DFT results

Ba4AuGa [P4/mmm], Y substituting for Ba (next to 5 Ba and 4 Ga), 1 in 16 / PET-MAD-S 1.6 (machine-learned potential) / substitution energy 0.2 eV